formula  symmetry  system  method  remark  result
amorphous In2O3  -  In atom (bonded to 5 O; 3.33 Å from the defect) at interstitial H (charge -1; as H on metal; nearest metals In at 1.8 Å, In at 1.9 Å, In at 3.2 Å, In at 3.3 Å and In at 3.4 Å)  LAK on r2SCAN geometries  such values missed their lab check, which had only other elements; a learned potential made the glass; usually not the lowest form at this charge; includes a lasting rearrangement of the glass; the sign means little, as η is near 1  quadrupole coupling C_Q of ¹¹⁵In 88 MHz
low-cristobalite SiO$_2$(101) (single-silanol coverage: 4.9 nm⁻²)  -  band of the O-H stretch of OH bonded to two Hf (one mode per cell) at the reacting site after the step Hf-O-H* + HfCl4 → Hf-O-HfCl3* + HCl (earlier: HfCl4 binds at O-H and loses Cl as HCl, then H2O replaces the grafted group's Cl with OH, releasing HCl (three times)), 1.6 nm² surface cell  rev-vdW-DF2  such values missed their lab check in r2SCAN+rVV10; the product may have lower forms  harmonic wavenumber 3669 cm-1
beta-Si$_3$N$_4$  P6$_3$/m  $\mathrm{Pt_{Si}}$ defect, charge -1, spin 1/2, about C1 symmetry, nucleus: N with 3 Si at 1.74 to 1.78 Å, 3.04 Å from the atom with the most spin  DD-PBE0 on HSE06 geometries  -  isotropic ¹⁴N hyperfine coupling a 6.81 MHz; axial ¹⁴N hyperfine coupling b (A∥ = a + 2b) 1.77 MHz; quadrupole coupling eQVzz/h of ¹⁴N -2.05 MHz; net spin on the atom (in its Voronoi cell) 0.037 electrons
single-layer NbOBr$_2$ with the NbOI$_2$-type structure  -  paraelectric structure with the lattice parameters of the polar phase, at a biaxial strain of -2%  DFT (r2SCAN)  not checked against measurements; it has no polar well  energy relative to the polar form 0.05 meV per 8-atom cell
pristine Cu(111)  -  C atom (in C4FeO4; bonded to O and Fe, and to Cu of the surface; one of 2 alike) of reacted Fe(CO)5 (split into C4FeO4 (on Cu) and CO (on Cu)), 1.14 nm⁻² coverage  r2SCAN on r2SCAN+rVV10 geometries  other products may be lower  Bader charge of C (ground state) 0.79 e; Bader charge of C (with the core hole, counting its charge) 0.10 e; adsorbate's gain of Bader electrons with the core hole (which overstates the charge transfer) 0.94
amorphous HfO2 with 6.7 OH per nm²  -  reaction O-H* + HfCpCl3 → O-HfCl3* + CpH (HfCpCl3 = trichloro(cyclopentadienyl)hafnium) at a full inhibitor layer of bis(dimethylamino)dimethylsilane (bound by SiMe2(NMe2)2 + H* → SiC4H12N* + C2H7N; 1.7 per nm²), less one molecule per cell,, 1.19 nm² cell, gas at 10 Pa  transition-state theory on optB88-vdW//r2SCAN+rVV10  not checked against measurements; a higher saddle may lie on the way; an unconfirmed saddle; includes a rearrangement of the surface; one patch of a glass that a learned potential made; other bonds change too; with estimated vibrations  log10 of the net rate per site in s⁻¹, ignoring competing reactions (150 °C) 4.1; log10 of the net rate per site in s⁻¹, ignoring competing reactions (250 °C) 4.0; log10 of the net rate per site in s⁻¹, ignoring competing reactions (350 °C) 3.5
gas-phase reaction Bi(NMe2)3 + H2O → Bi(NMe2)2(OH) + HNMe2  -  -  transition-state theory on r2SCAN-D4//PBE0-D3(BJ)  not checked against measurements; the barrier from the reactants' complex may be much higher  log10 of the rate per molecule in s⁻¹ under 100 Pa of the co-reactant (200 °C) 3.9; log10 of the rate per molecule in s⁻¹ under 100 Pa of the co-reactant (300 °C) 3.7; log10 of the rate per molecule in s⁻¹ under 100 Pa of the co-reactant (400 °C) 3.5
grain-boundary Ta in fcc Rh, S11 (113)[1-10] symmetric tilt boundary  -  areal solute density 1/0.84 nm⁻²  RPBE  only its sign in r2SCAN was checked against measurements  Rice-Wang change in the work of separation per solute atom (negative if embrittling) (solute at its most stable site on either fracture surface) -0.06 eV
amorphous InGaZnO$_4$  -  O atom (bonded to 1 In, 1 Ga and 1 Zn; 2.63 Å from the defect) at interstitial H (charge -1; as H on metal; nearest metals Ga at 1.8 Å, In at 2.0 Å, Zn at 2.3 Å, Ga at 2.9 Å and In at 3.2 Å)  HSE06 on r2SCAN geometries  such values missed their lab check; a learned potential made the glass; usually not the lowest form at this charge; includes a lasting rearrangement of the glass  quadrupole coupling C_Q of ¹⁷O 5.52 MHz
bare Mo(110) versus amorphous Si3N4 with 4.3 NH2 and 4.3 NH per nm²  -  initial uptake of MoO2Cl2 after the inhibitor acetylacetone (enol) (100 Pa; a layer with a one-molecule gap in each cell wherever it stays), precursor at 10 Pa  transition-state theory on optB88-vdW//r2SCAN+rVV10 (no better than guessing on published processes)  r2SCAN+rVV10 missed its lab check on sticking probabilities; first steps on ideal surfaces, not a film's selectivity; one patch of a glass that a learned potential made; the limits are for a further step that takes 1 s or no time; the slab has a lower form; this approach missed its lab check on selectivity; uptake on Mo(110) may be too high  lower limit of log10 of the uptake rate on Mo(110) over that on Si3N4 (550 °C) 1.9; upper limit of log10 of the uptake rate on Mo(110) over that on Si3N4 (550 °C) 6.0
ZnSe  F-43m  twin lamella three spacings thick on (111), both faces together  LDA on r2SCAN geometries  not checked against measurements  fault energy 22.0 mJ/m²
rearranged form of fluorinated β-Ga2O3(010), with terminal F and bridging F, after replacing 2.9 O per nm² by 2 F each  -  1.37 nm² supercell  HSE06//r2SCAN+rVV10  a rebuilt layer, which a real surface needn't reach  highest occupied level of the slab's upper half (relative to vacuum) -10.22 eV; lowest unoccupied level of the slab's upper half (relative to vacuum) -4.92 eV
Si(111) terminated with one Cl per outermost Si atom  -  etch step H(g) → H (on its neighbour Si), with none of the surface's bonds parted (the first reaction of H• near the Si-Si back bond of (*Si)3SiCl), 1.15 nm² supercell  RPBE//r2SCAN+rVV10  not checked against measurements  adsorption energy before reaction (negative if bound) 0.07 eV; reaction energy (from the separated reactants to the product) -0.20 eV
Ru(0001), with a quarter layer of O in hcp hollows (2×2)  -  surface Ru atom (bonded to 9 Ru, and to Cl of the adsorbate; 1.2 Å below the adsorbate-free surface's top heavy atom; one of 4 alike) beside reacted MoCl5 (split into Cl4Mo (on Ru) and Cl (on Ru)), coverage 0.99 per nm²  r2SCAN on r2SCAN+rVV10 geometries  other products may be lower  Bader charge of Ru (ground state) 0.12 e; Bader charge of Ru (with the core hole, counting its charge) -0.18 e
pristine TiN(100)  -  bis(cyclopentadienyl)dihydridomolybdenum adsorbed on a full inhibitor layer of acetic acid (bound by AcOH → C2H3O2* + ½ H2; 5.6 per nm²), surface cell area 1.78 nm², p = 10 Pa  transition-state theory on optB88-vdW//r2SCAN+rVV10  not checked against measurements; with estimated vibrations  log10 of the equilibrium fractional coverage by the intact molecule, ignoring reactions (250 °C) -7.7
single H2O inserted into amorphous In-Ga-Zn oxide (2:1:2 cation ratio) as an intact molecule or an OH pair  -  mean over sites beside voids, Fermi level at the conduction band minimum, against water vapour  HSE06 (relaxed in HSE06)  a learned potential made the glass; not checked against measurements, and a related check on crystals missed; without dispersion  formation energy (charge 0, as two hydroxyls) -0.68 eV; formation energy (charge 0, as a whole molecule) -0.48 eV
amorphous In-Ga-Zn-O (In:Ga:Zn = 1:3:6)  -  Zn atom (bonded to 4 O; 2.97 Å from the defect) at interstitial H (charge -1; as H on metal; nearest metals Zn at 1.6 Å, Zn at 1.7 Å, Zn at 2.7 Å, Zn at 3.0 Å and Zn at 3.0 Å)  DFT (r2SCAN)  such values missed their lab check; a learned potential made the glass; usually not the lowest form at this charge  quadrupole coupling C_Q of ⁶⁷Zn 33.1 MHz; field-gradient asymmetry η 0.35
elementary step cyclo[C(CH$_2$CH$_3$)CH$_2$CH$_2$CH$_2$CH]* → cyclo[C(CH$_2$CH$_3$)CH$_2$CH$_2$CHCH]* + H* on the Al/Ni-terminated NiAl(110) surface  -  -  harmonic transition-state theory on r2SCAN+rVV10//rev-vdW-DF2  the same calculation in rev-vdW-DF2 missed its lab check on barriers  log10 of the forward rate constant in s⁻¹ (200 °C) 2.7; log10 of the forward rate constant in s⁻¹ (300 °C) 4.5; log10 of the forward rate constant in s⁻¹ (400 °C) 5.8; log10 of the backward rate constant in s⁻¹ (300 °C, per site at unit coverages) 8.2; log10 of the reaction probability per collision from the gas (300 °C) -6.0
bare W(110)  -  reaction [S]* + SiH3(NiPr2) → NiPr2* + [S]SiH3 (SiH3(NiPr2) = (diisopropylamino)silane) at a full inhibitor layer of butanethiol (bound by BuSH → C4H9* + S* + ½ H2; 2.7 per nm²), 1.48 nm² cell, gas at 10 Pa  transition-state theory on r2SCAN+rVV10  not checked against measurements; from a constrained structure, not a true saddle; the final products' energy is unknown; with estimated vibrations  log10 of the net rate per site in s⁻¹, ignoring competing reactions (150 °C) -42.6; log10 of the net rate per site in s⁻¹, ignoring competing reactions (250 °C) -32.8; log10 of the net rate per site in s⁻¹, ignoring competing reactions (350 °C) -27.7
amorphous In-Ga-Zn-O (In:Ga:Zn = 3:1:2)  -  O atom (bonded to 2 In, 1 Ga and 1 Zn at 1.79 to 2.29 Å), quenched sample no. 4, free of defects  LAK on r2SCAN geometries  such values missed their lab check; a learned potential made the glass  quadrupole coupling C_Q of ¹⁷O -3.21 MHz
Mo atom inserted into amorphous SiO$_2$  -  in charge state +1, mean value across supercells  PBEsol on r2SCAN geometries  the same calculation in r2SCAN missed its lab check; a learned potential made the glass  barrier to migrate 10 Å from its lowest site 1.15 eV
cubic InP  F-43m  under uniaxial tension along [221], all other stress components relaxed  DFT (r2SCAN)  -  stiffness of the softest long-wavelength acoustic wave (at 17.5% tensile strain) 5.3 GPa
free-standing rs-MgO(110) (bulk space group Fm-3m, thickness of 3 cation layers)  -  adsorbate-free  r2SCAN+rVV10  not checked against measurements  surface energy (mean of both faces) 2.81 J/m²; energy relative to the bulk rock salt (Fm-3m) phase 1449.3 meV per cation; magnitude of the difference between its faces' vacuum levels 0.00 eV
CNH on Al/Ir-terminated IrAl(110)  -  -  RPBE//rev-vdW-DF2  the same calculation in rev-vdW-DF2 missed its lab check  formation energy (against CH4(g), NH3(g) and H2(g)) 1.91 eV
SiCl$_2$CH$_2$CHCH$_2$ adspecies on the Si-terminated (011) surface of IrSi (cell axes b < a < c)  -  -  rev-vdW-DF2  some starts fell apart, so it may be short-lived  net Bader charge on the adsorbate -0.90 e; work function change on adsorption (one adsorbate per 1.57 nm²) -0.24 eV; highest harmonic wavenumber of the adsorbate 2978 cm-1
amorphous In-Ga-Zn-O (In:Ga:Zn = 5:1:6)  -  In atom (bonded to 5 O; 2.73 Å from the defect) at interstitial H (charge +1; as a hydroxyl; nearest metals Zn at 2.6 Å, In at 2.7 Å, In at 2.7 Å, In at 2.9 Å and Zn at 2.9 Å)  LAK on r2SCAN geometries  such values missed their lab check, which had only other elements; a learned potential made the glass  quadrupole coupling C_Q of ¹¹⁵In -185 MHz
single gas-phase pair of neutral He and W atoms  -  ΔE = E$_{pair}$ − ΣE_atom, lowest electronic state identified  scalar-relativistic Hartree-Fock  not checked against measurements; lacks spin-orbit coupling, which matters here  interaction energy (2 Å apart) 0.747 eV; interaction energy (2.2 Å apart) 0.492 eV; interaction energy (2.4 Å apart) 0.327 eV; interaction energy (2.6 Å apart) 0.215 eV; interaction energy (2.8 Å apart) 0.139 eV; interaction energy (3 Å apart) 0.088 eV
gas-phase reaction Sn(iPr)4 → SnH(iPr)3 + propene  -  -  CCSD(T)//PBE0-D3(BJ)  not checked against measurements  activation enthalpy at 298 K (one step) 314.1 kJ/mol
SiH* on Mo(111)  -  -  rev-vdW-DF2  this method missed its lab check  formation energy (against SiH4(g) and H2(g)) -2.01 eV
solid C13H36Si4 (SMILES C[Si](C)(C)C([Si](C)(C)C)([Si](C)(C)C)[Si](C)(C)C)  -  molecular solid, space group P213, 4 formula units in the primitive cell  rev-vdW-DF2  -  density 1.052 g/cm³; lattice constant 12.440 Å; lowest optical phonon wavenumber at Γ 29 cm-1
anatase TiO$_2$ (001) (bulk I41/amd, free-standing slab, 6 cation layers)  -  double-sided adsorption, 1 NH$_3$ per side per (2×2) cell of 57 Å²  r2SCAN+rVV10  not checked against measurements  effective coordination number in cation layer 1 (counted from the surface, mean of both faces) 4.2; effective coordination number in cation layer 2 (counted from the surface, mean of both faces) 5.9; effective coordination number in cation layer 3 (counted from the surface, mean of both faces) 6.0
Co-doped tetragonal (P42/nmc) Hf$_{0.5}$Zr$_{0.5}$O$_2$ with Co on 3.12% of cation sites and compensating vacancies on 1.56% of O sites  -  zero pressure, one Zr$_{16}$Hf$_{15}$CoO$_{63}$ SQS  DFT-PBEsol  not checked against measurements  shortest edge of the pseudocubic cell 5.059 Å; middle edge of the pseudocubic cell 5.060 Å; longest edge of the pseudocubic cell 5.162 Å